Computed values

1. PbAl2ZrO6 [R32]: MACE-MPA-0 (machine-learned potential) lowest zone-center optical phonon frequency (negative if imaginary) -245.6 cm⁻¹